Computed values

| Compound | Symmetry | Case | Method | Result |
|---|---|---|---|---|
| Cs4Re6S13 | C2/c | gap: own, wavelength: 2000, pitch: 900, height: 1000 | Meep, on r²SCAN+rVV10 | efficiency of a flat lens's zone at 2000 nm 78.7 % |
| Zr₈O₂N₃ | No. 12 | - | isotropic Eliashberg theory in r²SCAN | superconducting temperature by isotropic Eliashberg theory 3.1 K |
| FeP3O9 | Cc | - | r²SCAN+U | formation energy -2.3 eV/atom |
| CuPt2S4 | Fd-3m | - | DFT-r2SCAN | formation energy -0.4 eV/atom |